DFT results

## Y₂CNIBr, free-standing 2D crystal
DFT (PBEsol) results
average nearest-neighbor distance: 2.176 angstrom
thickness d from the bottommost to the topmost atom: 6.588 angstrom
lattice parameter a: 3.736 angstrom
b-axis lattice constant: 7.178 angstrom
avg. 1NN shell distance (Y site): 2.466 angstrom